Ba2 Co2 O6 Pa1 [R3̄m]; r²SCAN+U shifted to the HSE06 gap; long-wavelength refractive index 2.08; ε∞ 4.31; real part of the complex refractive index at 589 nm 2.16; Δn (long-wavelength limit) 0.143; birefringence value (Δn) at λ = 589 nm 0.197; νd 15
C₁₈H₄₂O₂OsP₂ [P1̄]; r²SCAN+rVV10 shifted to the HSE06 gap; long-wavelength refractive index 1.72; ε∞ 2.96; real part of the complex refractive index at 589 nm 1.75; Δn (long-wavelength limit) 0.112; birefringence value (Δn) at λ = 589 nm 0.131; νd 33
HfGeTe4 [Cmc21]; r²SCAN+rVV10 shifted to the HSE06 gap; long-wavelength refractive index 3.65; ε∞ 13.3; real part of the complex refractive index at 589 nm 4.28; Δn (long-wavelength limit) 0.589; birefringence value (Δn) at λ = 589 nm 0.921; absorption threshold for vertical transitions at α = 1 μm⁻¹ 1.16 eV
La1 Mn1 O6 Ru1 Sr1 [Pc]; r²SCAN+U shifted to the HSE06 gap; long-wavelength refractive index 2.92; ε∞ 8.50; real part of the complex refractive index at 589 nm 1.94; Δn (long-wavelength limit) 0.067; birefringence value (Δn) at λ = 589 nm 0.112; absorption threshold for vertical transitions at α = 1 μm⁻¹ 1.00 eV
Ag1 Bi1 Cu1 F6 [C2/c]; r²SCAN shifted to the HSE06 gap; long-wavelength refractive index 1.67; ε∞ 2.80; real part of the complex refractive index at 589 nm 1.71; Δn (long-wavelength limit) 0.092; birefringence value (Δn) at λ = 589 nm 0.105; νd 22
Cs3Hg2F9 [P-3m1]; r²SCAN shifted to the HSE06 gap; long-wavelength refractive index 3.65; ε∞ 13.3; real part of the complex refractive index at 589 nm 0.68; Δn (long-wavelength limit) 1.194; birefringence value (Δn) at λ = 589 nm 0.366; absorption threshold for vertical transitions at α = 1 μm⁻¹ 0.47 eV
Mg4CdS5 [I-4m2]; r²SCAN shifted to the HSE06 gap; long-wavelength refractive index 2.03; ε∞ 4.11; real part of the complex refractive index at 589 nm 2.09; Δn (long-wavelength limit) 0.006; birefringence value (Δn) at λ = 589 nm 0.006; νd 21
Cl5 Cu1 Mg1 Rb2 [Cmc2₁]; r²SCAN+rVV10 shifted to the HSE06 gap; long-wavelength refractive index 1.67; ε∞ 2.78; real part of the complex refractive index at 589 nm 1.69; Δn (long-wavelength limit) 0.022; birefringence value (Δn) at λ = 589 nm 0.025; νd 45
Mn2 P2 Ra1 [I4/mmm]; r²SCAN shifted to the HSE06 gap; long-wavelength refractive index 3.22; ε∞ 10.4; real part of the complex refractive index at 589 nm 3.72; Δn (long-wavelength limit) 0.191; birefringence value (Δn) at λ = 589 nm 0.030; absorption threshold for vertical transitions at α = 1 μm⁻¹ 1.31 eV
Cl6 K2 Li1 Mo1 [R3̄m]; r²SCAN+U+rVV10 shifted to the HSE06 gap; long-wavelength refractive index 1.81; ε∞ 3.27; real part of the complex refractive index at 589 nm 1.85; Δn (long-wavelength limit) 0.008; birefringence value (Δn) at λ = 589 nm 0.009; νd 26
As3 Cd3 Ce1 [Cmcm]; r²SCAN+rVV10 shifted to the HSE06 gap; long-wavelength refractive index 3.53; ε∞ 12.4; real part of the complex refractive index at 589 nm 4.43; Δn (long-wavelength limit) 0.232; birefringence value (Δn) at λ = 589 nm 0.071; absorption threshold for vertical transitions at α = 1 μm⁻¹ 1.18 eV
C₁₈H₁₄FNO₂ [P1̄]; r²SCAN+rVV10 shifted to the HSE06 gap; long-wavelength refractive index 1.83; ε∞ 3.34; real part of the complex refractive index at 589 nm 1.91; Δn (long-wavelength limit) 0.479; birefringence value (Δn) at λ = 589 nm 0.605; νd 12
BaHf(PO4)2 [P-3m1]; r²SCAN shifted to the HSE06 gap; long-wavelength refractive index 1.66; ε∞ 2.77; real part of the complex refractive index at 589 nm 1.68; Δn (long-wavelength limit) 0.028; birefringence value (Δn) at λ = 589 nm 0.029; νd 59
Hf1 O4 Zr1 [I4₁md]; r²SCAN shifted to the HSE06 gap; long-wavelength refractive index 2.04; ε∞ 4.16; real part of the complex refractive index at 589 nm 2.08; Δn (long-wavelength limit) 0.108; birefringence value (Δn) at λ = 589 nm 0.112; νd 39
KCrVCl6 [P-31c]; r²SCAN+U+rVV10 shifted to the HSE06 gap; long-wavelength refractive index 1.84; ε∞ 3.37; real part of the complex refractive index at 589 nm 2.61; Δn (long-wavelength limit) 0.113; birefringence value (Δn) at λ = 589 nm 1.195; absorption threshold for vertical transitions at α = 1 μm⁻¹ 2.00 eV
Bi1 Te3 Y1 [P2₁/m]; r²SCAN+rVV10 shifted to the HSE06 gap; long-wavelength refractive index 3.44; ε∞ 11.8; real part of the complex refractive index at 589 nm 4.70; Δn (long-wavelength limit) 0.239; birefringence value (Δn) at λ = 589 nm 0.595; absorption threshold for vertical transitions at α = 1 μm⁻¹ 1.76 eV